Calculated properties

gaseous GeH3(OH) (name: hydroxygermane) was studied in ωB97X-D3(BJ), where its shortest Ge-H distance (center to ligand) equals 1.528 Å, its longest Ge-H distance (center to ligand) equals 1.538 Å, its Ge-O distance equals 1.785 Å, its smallest H-Ge-H angle equals 110 degrees, its largest H-Ge-H angle equals 112 degrees and its smallest H-Ge-O angle equals 105 degrees.

Within ωB97X-D3(BJ), gaseous GeH2(NCMe)⁻ (doublet, in loosely held pieces, anion of: (acetonitrile)dihydridogermanium) is found to have a shortest Ge-H distance of 1.620 Å and a Ge-N distance of 6.252 Å.